AgNb2F12 in P-1 was studied in r²SCAN+rVV10, where its band gap pressure coefficient equals -59.3 meV/GPa, its calculated band gap volume deformation potential equals 1.20 eV, its calculated slope of the minimum direct gap vs. ln(V/V_0) equals 1.21 eV, its volume dependence of the magnetic moment, ∂ln m/∂ln V equals 0.03 and its hydrostatic bulk modulus equals 20.3 GPa. Al2SbSe4 in P4/nnc was studied in r²SCAN+rVV10, where its band gap pressure coefficient equals 51.2 meV/GPa, its calculated band gap volume deformation potential equals -1.30 eV and its hydrostatic bulk modulus equals 25.5 GPa. Within r2SCAN meta-GGA, cubic AuCu4Ta in #216 is found to have a band gap pressure coefficient of 4.5 meV/GPa, a calculated band gap volume deformation potential of -0.90 eV, a calculated slope of the minimum direct gap vs. ln(V/V_0) of -1.58 eV and a hydrostatic bulk modulus of 198 GPa. Within r2SCAN meta-GGA, triclinic MnRhSe4V in #1 is found to have a band gap pressure coefficient of -34.2 meV/GPa, a calculated band gap volume deformation potential of 2.11 eV, a calculated slope of the minimum direct gap vs. ln(V/V_0) of 2.29 eV, a volume dependence of the magnetic moment, ∂ln m/∂ln V of 0.37 and a hydrostatic bulk modulus of 61.7 GPa. Within r2SCAN meta-GGA, Sr3SF3 in R-3 is found to have a band gap pressure coefficient of 32.9 meV/GPa, a calculated band gap volume deformation potential of -1.70 eV and a hydrostatic bulk modulus of 51.7 GPa. trigonal AgAlCaF6 in #163 was studied in r2SCAN meta-GGA, where its band gap pressure coefficient equals -29.6 meV/GPa, its calculated band gap volume deformation potential equals 1.13 eV, its calculated slope of the minimum direct gap vs. ln(V/V_0) equals 1.19 eV and its hydrostatic bulk modulus equals 38.2 GPa. Within r²SCAN+rVV10, YVSe2S2 in P-1 is found to have a band gap pressure coefficient of -119 meV/GPa, a calculated band gap volume deformation potential of 2.30 eV, a calculated slope of the minimum direct gap vs. ln(V/V_0) of 1.86 eV and a hydrostatic bulk modulus of 19.3 GPa. Within r²SCAN+rVV10, triclinic O21S6Sb2 in #2 is found to have a band gap pressure coefficient of 41.8 meV/GPa, a calculated band gap volume deformation potential of -1.05 eV, a calculated slope of the minimum direct gap vs. ln(V/V_0) of -0.40 eV and a hydrostatic bulk modulus of 25.1 GPa. Within r2SCAN meta-GGA, tetragonal Cu2LaO2Se2Y in #99 is found to have a band gap pressure coefficient of 51.7 meV/GPa, a calculated band gap volume deformation potential of -4.35 eV, a calculated slope of the minimum direct gap vs. ln(V/V_0) of -4.35 eV and a hydrostatic bulk modulus of 84.0 GPa. Within r2SCAN meta-GGA, monoclinic Ag2F6Y in #12 is found to have a band gap pressure coefficient of 15.1 meV/GPa, a calculated band gap volume deformation potential of -0.95 eV, a calculated slope of the minimum direct gap vs. ln(V/V_0) of -1.07 eV, a volume dependence of the magnetic moment, ∂ln m/∂ln V of 0.04 and a hydrostatic bulk modulus of 62.9 GPa. triclinic C2H6K3O8P in #2 was studied in r²SCAN+rVV10, where its band gap pressure coefficient equals 95.9 meV/GPa, its calculated band gap volume deformation potential equals -2.82 eV, its calculated slope of the minimum direct gap vs. ln(V/V_0) equals -2.95 eV and its hydrostatic bulk modulus equals 29.4 GPa. orthorhombic CuSbTe2 in #62 was studied in r²SCAN+rVV10, where its band gap pressure coefficient equals -40.2 meV/GPa, its calculated band gap volume deformation potential equals 1.65 eV, its calculated slope of the minimum direct gap vs. ln(V/V_0) equals -1.36 eV and its hydrostatic bulk modulus equals 41.0 GPa.